Computed values

yttrium aluminum fluoride (YAlF6) [Fm-3m, cubic]; PBE0; formation energy from the elements: -4.0 eV per atom
ordered Mg0.5Zn0.5As [P21/c, monoclinic]; r²SCAN+rVV10; formation energy from the elements: -0.4 eV per atom
tetragonal inverse spinel zinc germanate; r²SCAN; formation energy from the elements: -1.8 eV per atom
cadmium gold tin sulfide (CdAu2SnS4) [C2/c, monoclinic]; HSEsol; formation energy from the elements: -0.4 eV per atom
chalcopyrite CuAlS2 [I-42d]; r²SCAN; formation energy from the elements: -1.0 eV per atom
SrPb(BO3)2 [R-3, rhombohedral]; r²SCAN+rVV10; formation energy from the elements: -2.4 eV per atom
intermetallic Na8CaPd [Cmcm, orthorhombic]; r²SCAN; formation energy from the elements: -0.1 eV per atom
Ru3Os6Ga3Al3GeSi8 [P-1, triclinic]; PBEsol; formation energy from the elements: -0.5 eV per atom
thallium silver sulfide (TlAgS2) [I-42d, tetragonal]; r²SCAN; formation energy from the elements: -0.2 eV per atom
BiAsO3 [P213, cubic]; HSE06; formation energy from the elements: -1.2 eV per atom
InSiAs [Imm2, orthorhombic]; r²SCAN+rVV10; formation energy from the elements: -0.1 eV per atom
spinel zinc indate [Fd-3m, cubic]; r²SCAN; formation energy from the elements: -1.8 eV per atom
Fe3Ge2O8 [Cmce]; r²SCAN+U; formation energy from the elements: -1.7 eV per atom
palladium copper hydride (Pd4CuH2) [C2/m, monoclinic]; r²SCAN; formation energy from the elements: -0.1 eV per atom
scandium magnesium nitride (Sc3Mg7N2) [P63/mmc, hexagonal]; r²SCAN; formation energy from the elements: -0.7 eV per atom
Ti3Po2O10 [P-1, triclinic]; HSE06; formation energy from the elements: -2.3 eV per atom